Compound & Symmetry & System & Theory & Remark & Result \\
\hline
the reaction cyclo[C(CHCH2)CHCHCHCH]* → cyclo[C(CHCH)CHCHCHCH]* + H* on Ru(10-11) & - & - & rev-vdW-DF2 & this method missed its lab check & reaction barrier measured from the adsorbed reactant 0.42 eV \\
amorphous InGaZnO4 & - & Zn atom (bonded to 5 O; 3.30 Å from the defect) at interstitial H (charge +1; as a hydroxyl; nearest metals Zn at 2.2 Å, In at 2.5 Å, In at 2.6 Å, Ga at 2.6 Å and In at 2.7 Å) & r2SCAN meta-GGA & such values missed their lab check; a learned potential made the glass & ⁶⁷Zn quadrupolar coupling constant C_Q -22.4 MHz; ηQ 0.33 \\
YCBr & C2/m, monoclinic & r²SCAN geometry, b < a < c setting & HSE06 hybrid DFT & without dispersion, so weakly bound layers or chains may lie too far apart & average Fermi velocity 8.20 ×10⁵ m/s \\
gaseous Bi(NH2)⁻ & - & anion of: amidobismuth & ωB97M-V//ωB97X-D3(BJ) & - & ground-state multiplicity 2 \\
unmodified cobalt (0001) & - & ordered monolayer of the phosphonic acid C2H7O3P (R-PO(OH)2 → RPO3H* + ½ H2, R = ethyl), Γ = 4.76 molecules nm⁻², 1/cell & BEEF-vdW on rev-vdW-DF2 geometries & not checked against measurements & per-molecule reaction energy ΔEr (from the uncoated surface and gaseous reactant, ΔEr < 0 favorable) -1.27 eV; bare-surface work function Φ0 5.14 eV \\
second transition state for cleavage of the Ge–Si bond in the SiGe cluster model Ge(OH)3-SiH3 by OH⁻ in water & - & 3 further explicit waters, etchant at 1 mol/L, associative path; at this point: Ge-Si breaks & B3LYP-D4/C-PCM & - & Ge(central)–Si(leaving) bond length 3.548 Å; imag. freq. (abs. value) 65 cm⁻¹ \\
3-atom Ta nucleus on a substrate-free MoS2 monolayer with one S vacancy for every 16 top S sites & - & - & r²SCAN+rVV10 & this method missed its lab check; reactions weren't searched for, so a lower one may exist & energy difference E(surface bonds broken) − E(lowest intact form) -2.84 eV \\
gas-phase dissociative electron attachment e⁻ + furan → C4H3O⁻ (SMILES [c]1ccoc1) + H & - & - & B2GP-PLYP-D3(BJ)//ωB97X-D3(BJ) & not checked against measurements & thermodynamic energy threshold E_thr at 0 K 3.49 eV \\
Ru/Ir(100), single adatom at a close-packed step & - & - & transition-state theory on RPBE with r²SCAN+rVV10's prefactor & the same calculation in r2SCAN+rVV10 missed its lab check on barriers; functionals disagree on its spin & terrace hopping rate per path at 25 °C 2.6e-05 s⁻¹; terrace hopping rate per path at 100 °C 0.071 s⁻¹; terrace hopping rate per path at 250 °C 580 s⁻¹; terrace hopping rate per path at 400 °C 85000 s⁻¹ \\
Ge(100) slab with HF uptake of 0.8 molecules per square nanometre, built from the bare p(2×2) surface with buckled dimers & - & 1.28 nm² surface cell & HSE06//r²SCAN+rVV10 & r2SCAN+rVV10 missed its lab check on level shifts & shift of the vacuum level from the unmodified surface, relative to the potential deep in the slab 0.31 eV \\
bare W(110) slab & - & reaction MoCl5 → MoCl4* + Cl* at a full inhibitor layer of dichlorodimethylsilane (bound by SiMe2Cl2 → SiC2H6* + 2 Cl*; 2.0 per nm²), less one molecule per cell,, 1.48 nm² supercell & optB88-vdW//r²SCAN+rVV10 & not checked against measurements; from a constrained structure, not a true saddle; the inhibitors move aside, over an unknown barrier & TS energy relative to separated reactants -5.69 eV; surface reaction barrier starting from the adsorbed state 0.36 eV; ΔE‡ shift of the TS level by the inhibitor (inhibited − uninhibited, best site on each) 0.30 eV \\
reaction Co(tmeda)Cl2(g) + 8 SiH2Cl2(g) → CoSi2(s) + tmeda(g) + 6 SiHCl3(g) + 5 H2(g) & - & tmeda: tetramethylethylenediamine & optB88-vdW//rev-vdW-DF2 & this method missed its lab check, putting depositions too far uphill & reaction energy from total electronic energies -2.40 eV; Gibbs free energy change at 200 °C for gaseous reactants and products each at 1 bar -3.81 eV; Gibbs free energy change at 300 °C for gaseous reactants and products each at 1 bar -4.04 eV; Gibbs free energy change at 400 °C for gaseous reactants and products each at 1 bar -4.29 eV \\
rhodium aluminide & Pm-3m, cubic & substitutional Mn on the Rh sublattice at an anti-phase boundary on (110), 1/2[1-11] shift, after a sideways translation away from the ideal geometry & RPBE on r²SCAN geometries & not checked against measurements; this method finds another magnetic state & E_seg at the site nearest the fault plane, negative for binding -0.342 eV \\
K + Bi system (two neutral atoms in free space) & - & lowest-lying state found, rV(r)/(Z_1Z_2) in atomic units & scalar-relativistic r²SCAN & not checked against measurements & screening function χ at an internuclear separation of 0.7 Å 0.0232; screening function χ at an internuclear separation of 0.8 Å 0.0164; screening function χ at an internuclear separation of 0.9 Å 0.0119; screening function χ at an internuclear separation of 1 Å 0.00882 \\
(100) facet of LiF & - & reaction Li* + F* + 2 pyridine(g) → Li vacancy + LiF(py)2(g) (py = pyridine) at a top Li atom (originally bonded to 5 F), 1.18 nm² surface cell & RPBE//r²SCAN+rVV10 & not checked against measurements & overall reaction energy per atom removed 1.81 eV \\
(101) face of alpha-cristobalite SiO2 carrying 4.9 hydroxyls per square nanometre as single silanols & - & C atom (in C13H17HfO4; bonded to 3 C and Hf) of the adsorbed product of the step O-Hf(MeCp)2(OMe)* + O3 → O-Hf(MeCp)(OMe)(MeCpO3)* (earlier: Hf(MeCp)2Me(OMe) binds at O-H and loses Me as CH4), 0.61 nm⁻² coverage & PBEsol ΔSCF on r²SCAN+rVV10 geometries & its lab check passed, but had no case like this; the product may have lower forms & C 1s BE (vs. E_vac of the adsorbate-free surface, one-point calibration to experiment) 290.62 eV \\